Computed values

According to ωB97X-D3(BJ), WF6 + PH3 → W(PH2)F5 + HF (gas-phase protonolysis) has a W-P distance (new bond, first product) of 2.46 Å, a BO_Mayer(W–P) of the new bond in product 1 of 1.16, a net atomic charge of W in the first product by Hirshfeld partitioning of 0.86 e, a r_H–F (new bond in product 2) of 0.93 Å and a H-F Mayer BO (bond formed, product 2) of 0.97.